Computed values

* TiTaAl6 (space group P4/mmm, no. 123): GGA-PBEsol calculated band gap 0.00 eV
* TaIrSi (space group F-43m): RS-DDH calculated band gap 1.14 eV